Calculations on a single Nb adatom at a close-packed step of Ni(100) with RPBE (remark: the same calculation in r2SCAN+rVV10 missed its lab check on barriers; the adatom is metastable, as it's lower once it enters or rearranges the surface) yield an activation energy for adatom hopping on the upper terrace of 0.941 eV, a hopping activation energy along the base of the step of 0.450 eV, a hopping barrier for interlayer transport down the step, measured from the upper-edge site of 1.672 eV, a Schwoebel barrier for hopping over the step edge (descent saddle less terrace saddle) of 0.930 eV, a step-descent barrier by exchange, from the upper step edge of 0.393 eV and an excess energy of the exchange-descent transition state over the terrace-diffusion transition state of -0.349 eV.
Calculations on a lone Ir adatom at a step of Nb(110) whose edge runs along a close-packed row with RPBE (remark: the same calculation in r2SCAN+rVV10 missed its lab check on barriers; the adatom is metastable, as it's lower once it enters or rearranges the surface; the slab's magnetism may be an artefact) yield an activation energy for adatom hopping on the upper terrace of 0.540 eV, a hopping activation energy along the base of the step of 0.537 eV, a hopping barrier for interlayer transport down the step, measured from the upper-edge site of 1.375 eV, a Schwoebel barrier for hopping over the step edge (descent saddle less terrace saddle) of 0.909 eV, a step-descent barrier by exchange, from the upper step edge of 0.560 eV and an excess energy of the exchange-descent transition state over the terrace-diffusion transition state of 0.094 eV.
With RPBE, we obtain for a single Sn adatom at an A step (with a square microfacet) of Pd(111) (remark: the same calculation in r2SCAN+rVV10 missed its lab check on barriers; the slab's magnetism may be an artefact) an activation energy for adatom hopping on the upper terrace of 0.112 eV, a hopping activation energy along the base of the step of 0.359 eV, a hopping barrier for interlayer transport down the step, measured from the upper-edge site of 0.546 eV, a Schwoebel barrier for hopping over the step edge (descent saddle less terrace saddle) of 0.555 eV, a step-descent barrier by exchange, from the upper step edge of 0.255 eV and an excess energy of the exchange-descent transition state over the terrace-diffusion transition state of 0.264 eV.
Calculations on a single Rh adatom at an A step (with a square microfacet) of Al(111) with GGA-PBEsol (remark: the same calculation in r2SCAN+rVV10 missed its lab check on barriers; the adatom is metastable, as it's lower once it enters or rearranges the surface; it may sink or react before it hops) yield an activation energy for adatom hopping on the upper terrace of 0.212 eV and a hopping activation energy along the base of the step of 0.744 eV.